DFT results

Calculations on TlCrTiCl6 in No. 15 with r2SCAN+U+rVV10 yield a nearest neighbours (Ti–Cl) of 2.36 Å, a nearest neighbours (Cr–Cl) of 2.39 Å and a nearest neighbours (Tl–Cl) of 3.14 Å.
Calculations on Bi7Ir3O18 in No. 8 with r2SCAN yield a nearest neighbours (Ir–O) of 1.85 Å and a nearest neighbours (Bi–O) of 2.10 Å.
Calculations on LaPd2Ge3 in No. 139 with r2SCAN yield a nearest neighbours (Ge–Ge) of 2.46 Å, a nearest neighbours (Pd–Ge) of 2.50 Å and a nearest neighbours (La–Ge) of 3.28 Å.
Calculations on tetragonal Sr8Fe8O23 with r2SCAN+U yield a nearest neighbours (Fe–O) of 1.86 Å and a nearest neighbours (Sr–O) of 2.61 Å.
Calculations on CsK2ReO4 in No. 82 with r2SCAN yield a nearest neighbours (Re–O) of 1.82 Å, a nearest neighbours (K–O) of 2.69 Å and a nearest neighbours (Cs–O) of 2.98 Å.
With r2SCAN, we obtain for BaRh2B2N in No. 139 a nearest neighbours (B–N) of 1.43 Å, a nearest neighbours (Rh–B) of 2.27 Å and a nearest neighbours (Ba–N) of 2.80 Å.
With r2SCAN, we obtain for Mg4Pd2Zn3 in P-3m1 a nearest neighbours (Pd–Zn) of 2.63 Å, a nearest neighbours (Mg–Pd) of 2.72 Å and a nearest neighbours (Mg–Zn) of 2.73 Å.
With r2SCAN+U, we obtain for HfV2F8 in No. 12 a nearest neighbours (Hf–F) of 1.99 Å and a nearest neighbours (V–F) of 2.07 Å.
Calculations on SrRu2Sn3 in No. 63 with r2SCAN yield a nearest neighbours (Ru–Sn) of 2.64 Å and a nearest neighbours (Sr–Sn) of 3.22 Å.
With r2SCAN, we obtain for La17Al4Ge9N33 in No. 216 a nearest neighbours (Ge–N) of 1.80 Å, a nearest neighbours (Al–N) of 1.88 Å and a nearest neighbours (La–N) of 2.46 Å.
With r2SCAN, we obtain for Sc6SbAs3S2 in No. 12 a nearest neighbours (Sc–As) of 2.65 Å, a nearest neighbours (Sc–S) of 2.66 Å and a nearest neighbours (Sc–Sb) of 2.82 Å.
With r2SCAN+U, we obtain for CdNiRhF6 in No. 163 a nearest neighbours (Ni–F) of 2.01 Å, a nearest neighbours (Rh–F) of 2.14 Å and a nearest neighbours (Cd–F) of 2.25 Å.
Calculations on C16H16NOP in No. 4 with r2SCAN+rVV10 yield a nearest neighbours (C–H) of 1.08 Å, a nearest neighbours (C–N) of 1.36 Å, a nearest neighbours (C–O) of 1.36 Å, a nearest neighbours (C–C) of 1.38 Å and a nearest neighbours (C–P) of 1.73 Å.
With r2SCAN+rVV10, we obtain for Cs5USe5 in No. 12 a nearest neighbours (U–Se) of 2.75 Å and a nearest neighbours (Cs–Se) of 3.32 Å.
With r2SCAN, we obtain for Hf4Rh12P in No. 229 a nearest neighbours (Rh–P) of 2.17 Å, a nearest neighbours (Rh–Rh) of 2.71 Å and a nearest neighbours (Hf–Rh) of 2.83 Å.
Calculations on Li2Fe2O(PO4)2F in P1 with r2SCAN+U yield a nearest neighbours (P–O) of 1.53 Å, a nearest neighbours (Fe–O) of 1.76 Å, a nearest neighbours (Li–F) of 1.92 Å and a nearest neighbours (Li–O) of 1.96 Å.
With r2SCAN+U, we obtain for CeEu2TaO6 in No. 14 a nearest neighbours (Ta–O) of 2.00 Å, a nearest neighbours (Ce–O) of 2.36 Å and a nearest neighbours (Eu–O) of 2.45 Å.
Calculations on Sm2TmIn3Se6 in No. 12 with r2SCAN+rVV10 yield a nearest neighbours (Tm–Se) of 2.83 Å, a nearest neighbours (Sm–Se) of 2.91 Å and a nearest neighbours (In–Se) of 3.23 Å.
With r2SCAN, we obtain for V2Rh5Pt in No. 38 a nearest neighbours (V–Rh) of 2.64 Å and a nearest neighbours (V–Pt) of 2.67 Å.
Calculations on Cu2Ag2Zn3 in No. 12 with r2SCAN yield a nearest neighbours (Cu–Cu) of 2.53 Å, a nearest neighbours (Zn–Zn) of 2.53 Å, a nearest neighbours (Cu–Zn) of 2.61 Å and a nearest neighbours (Cu–Ag) of 2.68 Å.
Calculations on Ni6PdCu5 in Immm with r2SCAN yield a nearest neighbours (Ni–Cu) of 2.46 Å, a nearest neighbours (Cu–Cu) of 2.47 Å and a nearest neighbours (Pd–Cu) of 2.54 Å.
Calculations on CaY5S6 in C2/m with r2SCAN yield a nearest neighbours (Y–S) of 2.76 Å and a nearest neighbours (Ca–S) of 2.77 Å.
With r2SCAN+rVV10, we obtain for CsKCl2 in No. 166 a nearest neighbours (K–Cl) of 3.16 Å and a nearest neighbours (Cs–Cl) of 3.42 Å.
Calculations on TiNb3In in No. 12 with r2SCAN yield a nearest neighbours (Nb–Nb) of 2.64 Å, a nearest neighbours (Ti–Nb) of 2.67 Å and a nearest neighbours (In–In) of 2.89 Å.
Calculations on gadolinium vanadate in No. 125 with r2SCAN yield a nearest neighbours (V–O) of 1.73 Å and a nearest neighbours (Gd–O) of 2.41 Å.
Calculations on TlC6OF5 in No. 2 with r2SCAN+rVV10 yield a nearest neighbours (C–O) of 1.31 Å, a nearest neighbours (C–F) of 1.34 Å and a nearest neighbours (Tl–O) of 2.61 Å.
With r2SCAN+U, we obtain for CeMn3Cr4O12 in No. 204 a nearest neighbours (Mn–O) of 1.93 Å, a nearest neighbours (Cr–O) of 1.98 Å and a nearest neighbours (Ce–O) of 2.63 Å.
Calculations on TbSb2O4Cl in No. 123 with r2SCAN yield a nearest neighbours (Sb–O) of 2.16 Å, a nearest neighbours (Tb–O) of 2.36 Å and a nearest neighbours (Sb–Cl) of 3.31 Å.
With r2SCAN, we obtain for YNi2Te3 in P21/m a nearest neighbours (Ni–Te) of 2.48 Å and a nearest neighbours (Y–Ni) of 2.98 Å.
Calculations on Ir3Si4 in No. 62 with r2SCAN yield a nearest neighbours (Ir–Si) of 2.31 Å.
Calculations on ScTaRu2 in Fm-3m with r2SCAN yield a nearest neighbours (Sc–Ru) of 2.74 Å and a nearest neighbours (Ta–Ru) of 2.74 Å.
Calculations on YBiTeO6 in P-31c with r2SCAN yield a nearest neighbours (Te–O) of 1.94 Å, a nearest neighbours (Y–O) of 2.26 Å and a nearest neighbours (Bi–O) of 2.40 Å.